First-principles data

crystal	space group	system	method	energy relative to the P-6m2 order with 33% unlike pairs [meV/atom]
Ga<sub>2</sub>TeSe	P3m1	P3m1 ordered phase, 0% dissimilar pairs	HSE06+D3	0.599